Calculated properties

When tetragonal WHg3 (I4/mmm) is calculated with PBE, the density is 16.03 g/cm³, the mean distance to the nearest neighbour is 2.929 Å, the lattice constant a is 4.142 Å, the lattice constant c is 9.484 Å and the mean distance from the Hg site to its 12 nearest neighbours is 3.075 Å. We ran rev-vdW-DF2 on monoclinic Bi4SeTe5 (Cm) and found that its density is 7.778 g/cm³, its mean distance to the nearest neighbour is 2.954 Å, its lattice constant a is 15.63 Å, its lattice constant b is 4.312 Å, its lattice constant c is 9.867 Å and its β of the conventional cell is 94.30 °. We ran r²SCAN on rhombohedral TiWCo3Al3 (R-3m) and found that its density is 7.555 g/cm³, its mean distance to the nearest neighbour is 2.615 Å, its lattice constant a is 5.453 Å, its lattice constant c is 12.53 Å and its mean distance from the W site to its 12 nearest neighbours is 2.671 Å. When trigonal AgCu2Sb (P3m1) is calculated with PBE, the density is 8.362 g/cm³, the mean distance to the nearest neighbour is 2.630 Å, the lattice constant a is 4.349 Å, the lattice constant c is 12.97 Å and the mean distance from the Sb site to its 14 nearest neighbours is 3.162 Å. When BiLaO3 (R3c) is calculated with PBE, the density is 7.442 g/cm³, the mean distance to the nearest neighbour is 2.290 Å, the lattice constant a is 6.310 Å, the lattice constant c is 15.37 Å and the mean distance from the La site to its 6 nearest neighbours is 2.458 Å. We ran r²SCAN on rock-salt barium selenide (Fm-3m) and found that its density is 4.896 g/cm³, its mean distance to the nearest neighbour is 3.323 Å, its lattice constant a is 6.645 Å and its mean distance from the Ba site to its 6 nearest neighbours is 3.323 Å. Experimentally, it has a density of 5.02 g/cm³ (B1) and a = 6.6 Å (cubic, 298 K). When trigonal Ga5Al3Te8 (P3m1) is calculated with PBE+D3(BJ), the density is 5.011 g/cm³, the mean distance to the nearest neighbour is 2.573 Å, the lattice constant a is 4.070 Å, the lattice constant c is 33.50 Å and the mean distance from the Te site to its 3 nearest neighbours is 2.679 Å. When Cs2AgYCl6 (Fm-3m) is calculated with PBEsol, the density is 3.798 g/cm³, the mean distance to the nearest neighbour is 2.839 Å, the lattice constant a is 10.57 Å and the mean distance from the Ag site to its 6 nearest neighbours is 2.680 Å. As measured, it has a = 10.693 Å (elpasolite (cubic K2NaAlF6 type), powder X-ray diffraction). We ran PBEsol on LaMn4In8 (I4/mmm) and found that its density is 8.338 g/cm³, its mean distance to the nearest neighbour is 2.840 Å, its lattice constant a is 9.584 Å, its lattice constant c is 5.538 Å and its mean distance from the In site to its first shell of neighbours is 3.065 Å. When tetragonal Ga2InC2 (I4/mmm) is calculated with PBEsol, the density is 6.975 g/cm³, the mean distance to the nearest neighbour is 2.199 Å, the lattice constant a is 3.039 Å, the lattice constant c is 14.35 Å and the mean distance from the In site to its 2 nearest neighbours is 2.358 Å. When monoclinic HfVSe4 (P2_1/c) is calculated with PBEsol, the density is 7.079 g/cm³, the mean distance to the nearest neighbour is 2.490 Å, the lattice constant a is 6.680 Å, the lattice constant b is 6.421 Å, the lattice constant c is 6.598 Å and the β of the conventional cell is 115.3 °. We ran LDA on cubic NiSi2 (nickel disilicide) (Fm-3m) and found that its density is 4.968 g/cm³, its mean distance to the nearest neighbour is 2.319 Å, its lattice constant a is 5.355 Å and its mean distance from the Ni site to its 8 nearest neighbours is 2.319 Å. When it is measured, the density is 4.859 g/cm³ (C1, X-ray) and a = 5.395 Å (fluorite).